First-principles data

PBEsol run on rhombohedral Sc4CuAg3O8 (R-3m) finished: energy relative to the composition-weighted average of ScCuO2 and ScAgO2 in their R-3m forms = 11.78 meV atom⁻¹, hole conductivity effective mass (directional harmonic mean) = 0.833 m_e